First-principles data

We ran TASK on O vacancy with 2 added H atoms near the amorphous HfO2/amorphous InGaZnO4 interface (a-InGaZnO4 side of interface 2, d = 2.0 Å) (remark: one site in one model; a metastable level in HSE06; the passivant doesn't stay bonded at the defect; the same calculation in HSE06 missed its lab check) and found that its (+3/+2) charge transition level above the a-InGaZnO4 VBM is 1.33 eV. We ran optB88-vdW//rev-vdW-DF2 on ZnCl2 on Zn-precovered Ru(0001) (15.7 Zn/nm²) (supercell area of 1.02 nm²) (remark: the same calculation in rev-vdW-DF2 missed its lab check on clean surfaces) and found that its energy of adsorption (negative = exothermic) is -0.99 eV. We ran PBEsol on HSE06 geometries on an aluminum-on-zirconium substitution neighboring a carbon-on-oxygen substitution in baddeleyite (zirconium dioxide) (charge 0, spin 1/2, on the O site with 3 Zr at a mean 2.09 Å, about C1 symmetry, nucleus: O with 3 Zr at 2.10 to 2.19 Å, 2.76 Å from the atom with the most spin) (remark: this charge is never the stable one) and found that its isotropic ¹⁷O hyperfine constant A_iso is -11.5 MHz, its anisotropic part b of the ¹⁷O hyperfine interaction (A∥ = a_iso + 2b) is -5.98 MHz, its electric quadrupole interaction constant eQV_zz/h of O-17 is 0.34 MHz and its Voronoi spin population of the atom is 0.042 electrons. We ran rev-vdW-DF2//r²SCAN+rVV10 on the reaction Al(PEt3)* + 3 F* → Al vacancy + AlF3(PEt3)(g) at a top Al atom (originally bonded to 5 F) on α-AlF3(01-12) at its fivefold site (1.92 nm² cell) (remark: not checked against measurements) and found that its energy to desorb the etch product is 4.94 eV. We ran optB88-vdW//rev-vdW-DF2 on the surface reaction CH2C(CH2)NH2* → CH2C(CH2)NH* + H* over η2-CuAl(001) (Al/Cu termination, b < c < a setting) (remark: not checked against measurements) and found that its reaction energy with each species adsorbed separately is -0.50 eV. We ran TASK on interstitial H near the pseudomorphic Al0.25Ga0.75As/GaAs(001) interface (5.6 Å into the Al0.25Ga0.75As from interface 1, bonded to 1 As + 1 Ga at charge +1, bonded to 1 Al at charge -1) (remark: one site in one model; a metastable level in HSE06; its depth differs with its charge; the same calculation in HSE06 missed its lab check) and found that its (0/-1) charge transition level above the VBM of GaAs is 0.08 eV. We ran HSE06 on r²SCAN geometries on an O atom (bonded to 1 In and 3 Zn; 3.54 Å from the defect) at an O vacancy (charge +2; the missing O was bonded to 4 Zn; nearest metals Zn at 2.0 Å, Zn at 2.1 Å, Zn at 2.3 Å, Zn at 2.5 Å and Zn at 3.5 Å) in amorphous InZnO_x (In/Zn = 1/2) (remark: such values missed their lab check; a learned potential made the glass; includes a lasting rearrangement of the glass) and found that its ¹⁷O quadrupole coupling constant (C_Q) is -1.68 MHz. We ran DFT (PBEsol) on HfO2:(Al,W) in the polar Pca2₁ phase, on 6.25% and 3.12% of cation sites respectively (σ = 0, one Hf29Al2WO64 SQS supercell, coherent polarization reversal with polar/spacer layer exchange) (remark: the same calculation in r2SCAN+rVV10 missed its lab check; real films switch at far lower fields) and found that its intrinsic Ec from the steepest slope of the path (forward) is 10.2 MV/cm and its intrinsic coercive field from max. dE/dP along the path, backward switching is 12.2 MV/cm.